Simulation summary

| Compound | Case | Theory | Remark | Result |
|---|---|---|---|---|
| bcc molybdenum (211) surface beneath a thin Al2O3 film quenched from the melt | layer with 51 atoms nm⁻², mean of 2 structures, cell cross-section 146 Å² | PBEsol + Boltzmann transport | the same calculation in r2SCAN missed its lab check; a learned potential made the layer | diffuseness 1 - p of electron scattering (share of drift momentum lost, 0 if specular) 0.745; added resistivity times thickness per surface of a thick film (averaged over current directions) 8.30 μΩ cm nm; added resistivity times thickness per surface of a thick film (current along [1-1-1]) 7.35 μΩ cm nm; added resistivity times thickness per surface of a thick film (current along [01-1]) 9.25 μΩ cm nm |
| Si-terminated C54 TiSi2(010) with a flat, clean surface | cut with its top layer 0.72 Å above the next (Ti) layer, primitive surface cell, with a the shortest axis and c the longest | r²SCAN + Boltzmann transport | this method missed its lab check on pure metals; the bare face reconstructs in a wider cell | diffuseness 1 - p of electron scattering (share of drift momentum lost, 0 if specular) 0.258; added resistivity times thickness per surface of a thick film (averaged over current directions) 4.99 μΩ cm nm; added resistivity times thickness per surface of a thick film (current along [100]) 1.72 μΩ cm nm; added resistivity times thickness per surface of a thick film (current along [001]) 8.28 μΩ cm nm; diffuseness 1 - p of electron scattering (share of drift momentum lost, 0 if specular) (before relaxation) 0.181; added resistivity times thickness per surface of a thick film (if it were fully diffuse) 19.35 μΩ cm nm |
| flat, clean (110) facet of CsCl-structured IrAl | lateral cell area of 101 Å² | PBEsol + Boltzmann transport | the same calculation in r2SCAN missed its lab check on pure metals | diffuseness 1 - p of electron scattering (share of drift momentum lost, 0 if specular) 0.233; added resistivity times thickness per surface of a thick film (averaged over current directions) 9.51 μΩ cm nm; added resistivity times thickness per surface of a thick film (current along [001]) 1.03 μΩ cm nm; added resistivity times thickness per surface of a thick film (current along [1-10]) 17.75 μΩ cm nm; diffuseness 1 - p of electron scattering (share of drift momentum lost, 0 if specular) (before relaxation) 0.246; added resistivity times thickness per surface of a thick film (if it were fully diffuse) 40.83 μΩ cm nm |
| D019 Al3Y(0001) with 8.0 O atoms per nm², deposited at random and annealed | ensemble average over 2 supercells, each 137 Å² in surface area | PBEsol + Boltzmann transport | the same calculation in r2SCAN missed its lab check on pure metals | diffuseness 1 - p of electron scattering (share of drift momentum lost, 0 if specular) 0.722; added resistivity times thickness per surface of a thick film 44.00 μΩ cm nm |
| Al2O3-capped fcc Cu(100) with a thin, melt-quenched cap | layer with 49 atoms nm⁻², mean of 2 structures, cell cross-section 102 Å² | r²SCAN + Boltzmann transport | this method missed its lab check; a learned potential made the layer | diffuseness 1 - p of electron scattering (share of drift momentum lost, 0 if specular) 0.501; added resistivity times thickness per surface of a thick film 5.72 μΩ cm nm |
| hcp Ru(10-10) roughened by 0.5 monolayer of its own atoms on random lattice sites and then with 7.6 O atoms per nm², deposited at random and annealed | mean of 2 samples, cut with its top layer 0.78 Å above the next, 92 Å² surface cell | PBEsol + Boltzmann transport | the same calculation in r2SCAN missed its lab check | diffuseness 1 - p of electron scattering (share of drift momentum lost, 0 if specular) 0.829; added resistivity times thickness per surface of a thick film (averaged over current directions) 5.62 μΩ cm nm; added resistivity times thickness per surface of a thick film (current along [1-210]) 7.71 μΩ cm nm; added resistivity times thickness per surface of a thick film (current along [0001]) 3.54 μΩ cm nm |
| bcc W(110) roughened by 0.25 monolayer of its own atoms on random lattice sites | mean of 2 samples, 114 Å² surface cell | LAK + Boltzmann transport | the same calculation in r2SCAN missed its lab check | diffuseness 1 - p of electron scattering (share of drift momentum lost, 0 if specular) 0.670; added resistivity times thickness per surface of a thick film (averaged over current directions) 10.93 μΩ cm nm; added resistivity times thickness per surface of a thick film (current along [001]) 14.62 μΩ cm nm; added resistivity times thickness per surface of a thick film (current along [1-10]) 7.23 μΩ cm nm |
| fcc Rh(100) with an O coverage of 14.7 atoms/nm², randomly deposited and annealed | ensemble average over 2 supercells, each 116 Å² in surface area | r²SCAN + Boltzmann transport | this method missed its lab check | diffuseness 1 - p of electron scattering (share of drift momentum lost, 0 if specular) 0.612; added resistivity times thickness per surface of a thick film 4.07 μΩ cm nm |